## Y2Ga3Al [Cm]
DFT-r2SCAN results
Y 4d PDOS at E_F (states/eV/Y atom): 0.92
Ga 4s PDOS at E_F (states/eV/Ga atom): 0.025
Ga 4p PDOS at E_F (states/eV/Ga atom): 0.24
Al 3p PDOS at E_F (states/eV/Al atom): 0.23

## Sc5Au [C2/m]
DFT-r2SCAN results
Sc 3d PDOS at E_F (states/eV/Sc atom): 0.82
Au 5d PDOS at E_F (states/eV/Au atom): 0.11

## VFe4Pd [F-43m]
DFT-r2SCAN results
V 3d PDOS at E_F (states/eV/V atom): 0.71
Fe 3d PDOS at E_F (states/eV/Fe atom): 0.44
Pd 4d PDOS at E_F (states/eV/Pd atom): 0.19

## TlBa5I4 [I4/m]
r2SCAN+rVV10 results
Tl 6s PDOS at E_F (states/eV/Tl atom): 0.002
Tl 6p PDOS at E_F (states/eV/Tl atom): 0.37
Ba 5d PDOS at E_F (states/eV/Ba atom): 0.51
I 5p PDOS at E_F (states/eV/I atom): 0.029

## BaAlSn3 [I4mm]
DFT-r2SCAN results
Ba 5d PDOS at E_F (states/eV/Ba atom): 0.26
Al 3p PDOS at E_F (states/eV/Al atom): 0.16
Sn 5s PDOS at E_F (states/eV/Sn atom): 0.061
Sn 5p PDOS at E_F (states/eV/Sn atom): 0.33

## TaPd6Pt [I4/mmm]
DFT-r2SCAN results
Ta 5d PDOS at E_F (states/eV/Ta atom): 0.26
Pd 4d PDOS at E_F (states/eV/Pd atom): 0.36
Pt 5d PDOS at E_F (states/eV/Pt atom): 0.22

## LaY5Mg6 [Cmmm]
DFT-r2SCAN results
La 5d PDOS at E_F (states/eV/La atom): 1.65
La 4f PDOS at E_F (states/eV/La atom): 0.15
Y 4d PDOS at E_F (states/eV/Y atom): 1.63

## GdZn3 [Cmcm]
DFT-r2SCAN results
Gd 5d PDOS at E_F (states/eV/Gd atom): 1.04
Gd 4f PDOS at E_F (states/eV/Gd atom): 0.055
Zn 3d PDOS at E_F (states/eV/Zn atom): 0.010

## Am4Pd3Cu [Pmm2]
DFT-r2SCAN results
Am 6d PDOS at E_F (states/eV/Am atom): 0.41
Am 5f PDOS at E_F (states/eV/Am atom): 0.44
Pd 4d PDOS at E_F (states/eV/Pd atom): 0.11
Cu 3d PDOS at E_F (states/eV/Cu atom): 0.048

## fluorite-type terbium dihydride
DFT-r2SCAN results
Tb 5d PDOS at E_F (states/eV/Tb atom): 0.59
H 1s PDOS at E_F (states/eV/H atom): 0.005

## CaPdAgGe2 [I-4m2]
DFT-r2SCAN results
Ca 3d PDOS at E_F (states/eV/Ca atom): 0.37
Pd 4d PDOS at E_F (states/eV/Pd atom): 0.37
Ag 4d PDOS at E_F (states/eV/Ag atom): 0.11
Ge 4s PDOS at E_F (states/eV/Ge atom): 0.050
Ge 4p PDOS at E_F (states/eV/Ge atom): 0.50

## Ag3TeSe [R-3m]
r2SCAN+rVV10 results
Ag 4d PDOS at E_F (states/eV/Ag atom): 0.002
Te 5s PDOS at E_F (states/eV/Te atom): 0.004
Te 5p PDOS at E_F (states/eV/Te atom): 0.011
Se 4p PDOS at E_F (states/eV/Se atom): 0.029

## Ta4Nb4W [I4/mmm]
DFT-r2SCAN results
Ta 5d PDOS at E_F (states/eV/Ta atom): 0.94
Nb 4d PDOS at E_F (states/eV/Nb atom): 1.02
W 5d PDOS at E_F (states/eV/W atom): 0.77

## Mg2IrPt9 [P4/mmm]
DFT-r2SCAN results
Ir 5d PDOS at E_F (states/eV/Ir atom): 1.24
Pt 5d PDOS at E_F (states/eV/Pt atom): 0.89

## Mg4Pd2Au3 [C2/m]
DFT-r2SCAN results
Pd 4d PDOS at E_F (states/eV/Pd atom): 0.13
Au 5d PDOS at E_F (states/eV/Au atom): 0.044

## Mg6ZnCrO8 [P4/mmm]
r2SCAN+U results
Zn 3d PDOS at E_F (states/eV/Zn atom): 0.001
Cr 3d PDOS at E_F (states/eV/Cr atom): 0.61
O 2p PDOS at E_F (states/eV/O atom): 0.020

## Pd5Zn2Sb [Fmm2]
DFT-r2SCAN results
Pd 4d PDOS at E_F (states/eV/Pd atom): 0.26
Zn 3d PDOS at E_F (states/eV/Zn atom): 0.005
Sb 5s PDOS at E_F (states/eV/Sb atom): 0.041
Sb 5p PDOS at E_F (states/eV/Sb atom): 0.50

## La2Pt3GaGe4 [P-4m2]
DFT-r2SCAN results
La 5d PDOS at E_F (states/eV/La atom): 0.48
La 4f PDOS at E_F (states/eV/La atom): 0.099
Pt 5d PDOS at E_F (states/eV/Pt atom): 0.20
Ga 4s PDOS at E_F (states/eV/Ga atom): 0.083
Ga 4p PDOS at E_F (states/eV/Ga atom): 0.16
Ge 4s PDOS at E_F (states/eV/Ge atom): 0.053

## Y12Co5Sn [Immm]
DFT-r2SCAN results
Y 4d PDOS at E_F (states/eV/Y atom): 0.44
Co 3d PDOS at E_F (states/eV/Co atom): 0.35
Sn 5s PDOS at E_F (states/eV/Sn atom): 0.011
Sn 5p PDOS at E_F (states/eV/Sn atom): 0.18

## Na2Sr6Rh [Fm-3m]
DFT-r2SCAN results
Sr 4d PDOS at E_F (states/eV/Sr atom): 0.61
Rh 4d PDOS at E_F (states/eV/Rh atom): 0.11

## Ca5MgCu4 [C2/m]
DFT-r2SCAN results
Ca 3d PDOS at E_F (states/eV/Ca atom): 0.57
Cu 3d PDOS at E_F (states/eV/Cu atom): 0.055

## Cr2Ni5Rh [Immm]
DFT-r2SCAN results
Cr 3d PDOS at E_F (states/eV/Cr atom): 1.08
Ni 3d PDOS at E_F (states/eV/Ni atom): 1.08
Rh 4d PDOS at E_F (states/eV/Rh atom): 1.03

## HfNb5Mo4 [P4/mmm]
DFT-r2SCAN results
Hf 5d PDOS at E_F (states/eV/Hf atom): 1.13
Nb 4d PDOS at E_F (states/eV/Nb atom): 0.78
Mo 4d PDOS at E_F (states/eV/Mo atom): 0.73

## Ca5AgAl2 [I4/mcm]
DFT-r2SCAN results
Ca 3d PDOS at E_F (states/eV/Ca atom): 0.52
Ag 4d PDOS at E_F (states/eV/Ag atom): 0.018
Al 3p PDOS at E_F (states/eV/Al atom): 0.91

## Fe5Pt4 [I4/mmm]
DFT-r2SCAN results
Fe 3d PDOS at E_F (states/eV/Fe atom): 0.66
Pt 5d PDOS at E_F (states/eV/Pt atom): 0.25

## DyFe6Sn6 [Cmcm]
DFT-r2SCAN results
Dy 5d PDOS at E_F (states/eV/Dy atom): 0.52
Fe 3d PDOS at E_F (states/eV/Fe atom): 0.47
Sn 5s PDOS at E_F (states/eV/Sn atom): 0.033
Sn 5p PDOS at E_F (states/eV/Sn atom): 0.15

## BaCe4S8 [C2/m]
r2SCAN+rVV10 results
Ba 5d PDOS at E_F (states/eV/Ba atom): 0.016
Ce 5d PDOS at E_F (states/eV/Ce atom): 0.011
Ce 4f PDOS at E_F (states/eV/Ce atom): 5.08
S 3p PDOS at E_F (states/eV/S atom): 0.011

## K2NaSnAs2 [Ibam]
r2SCAN+rVV10 results
Sn 5s PDOS at E_F (states/eV/Sn atom): 0.37
Sn 5p PDOS at E_F (states/eV/Sn atom): 0.062
As 4s PDOS at E_F (states/eV/As atom): 0.017
As 4p PDOS at E_F (states/eV/As atom): 0.40

## ZrTaNi [Fmmm]
DFT-r2SCAN results
Zr 4d PDOS at E_F (states/eV/Zr atom): 0.71
Ta 5d PDOS at E_F (states/eV/Ta atom): 0.89
Ni 3d PDOS at E_F (states/eV/Ni atom): 0.33

## Zr3FeGa3Ge2 [P-62m]
DFT-r2SCAN results
Zr 4d PDOS at E_F (states/eV/Zr atom): 0.98
Fe 3d PDOS at E_F (states/eV/Fe atom): 0.76
Ga 4s PDOS at E_F (states/eV/Ga atom): 0.021
Ga 4p PDOS at E_F (states/eV/Ga atom): 0.17
Ge 4s PDOS at E_F (states/eV/Ge atom): 0.017
Ge 4p PDOS at E_F (states/eV/Ge atom): 0.10

## TiCuAu4 [Pmmm]
DFT-r2SCAN results
Ti 3d PDOS at E_F (states/eV/Ti atom): 1.57
Cu 3d PDOS at E_F (states/eV/Cu atom): 0.14
Au 5d PDOS at E_F (states/eV/Au atom): 0.095

## NiZn2Si2 [C2/m]
DFT-r2SCAN results
Ni 3d PDOS at E_F (states/eV/Ni atom): 0.28
Zn 3d PDOS at E_F (states/eV/Zn atom): 0.011
Si 3p PDOS at E_F (states/eV/Si atom): 0.23